{"compound": "La₂Cu", "space_group": "C2/m", "method": "PBEsol with the coupling to phonons", "Sommerfeld coefficient [mJ/(mol K²)]": 14.58}
{"compound": "CuMn₂InS₄", "space_group": "Pm", "method": "r²SCAN", "maximum atomic magnetic moment μ_max [μ_B]": 4.13, "magnetization [T]": 0.00, "energy change from FM to the most stable non-FM ordering [meV per magnetic atom]": -120}